First-principles data

compound  symmetry  case  theory  remark  calculated bandgap [eV]  measured
ordered Mg0.5Zn0.5O  P3m1, #156  +2% (0001) biaxial strain  GW (G0W0@LDA)  -  3.66  Mg0.5Zn0.5O (alloy): band gap 4.5 eV (film, metastable solid solution)
ZrHf2S4Se2  P3m1, #156  -0.5% (0001) biaxial strain  PBE0  -  1.72  -
TiGe  F-43m, #216  -  GW (G0W0@PBEsol)  doubtful: the step to a band edge, which was taken from another method's bands, may not hold here  0.42  -
Fe2PtCo9  P4/mmm  -  DFT (LDA)  -  0.00  -
ordered Sn0.5Ge0.5Te  P4mm, #99  -  rev-vdW-DF2  -  0.00  -
GaIn2P2As  P3m1  -  GW (G0W0@PBE)  -  1.25  -
titania(B)  C2/m, #12  +3.6% [010] uniaxial strain  B3LYP  -  4.37  TiO2 (TiO2 (B), C2/m): band gap 3.0 eV (n-type)
NaMgP  P6_3mc, #186  +1.5% (0001) biaxial strain  DFT-PBEsol  -  0.85  -
HfSSe  P2/m, #10  -  B3LYP  -  1.71  -
CaCeCo2O6  R32, #155  at 2 GPa  SCAN  -  1.17  -
Hf3SiO8  P2/m  at 4 GPa  HSE06@PBE  -  4.93  -
ZrPtS4  -  two-dimensional (2D) nanosheet  revPBE  -  0.80  -